DFT results

* a-InGaZnO4 at a low density of 4.75 g/cm³, O atom (bonded to 2 In and 1 Ga; 3.32 Å from the defect) at an O vacancy (charge +2; the missing O was bonded to 1 In and 2 Ga; nearest metals Ga at 1.9 Å, Ga at 2.0 Å, In at 2.4 Å, Ga at 3.3 Å and Ga at 3.5 Å): r2SCAN meta-GGA (remark: such values missed their lab check; a learned potential made the glass) ¹⁷O C_Q 4.52 MHz, asymmetry parameter of the nuclear quadrupole interaction 0.50